DFT results

According to BEEF-vdW, tetradymite-type Sb2Te2Se (R-3m) has a formation energy of -0.2 eV/atom.
According to revPBE, zinc-blende InP (F-43m) has an electronic permittivity of 11.8. Measurements on it find an electronic permittivity of 9.6 (table mostly at 300 K).
At the r2SCAN+rVV10 level, BaCoF4 (Cmc21) (remark: in its own antiferromagnetic order) shows a magnetic moment of 0.0 μB/atom.
According to r2SCAN+D3, lithium fluoride has a static dielectric constant of 8. Experiment gives it a static permittivity of 9.27 (NaCl structure).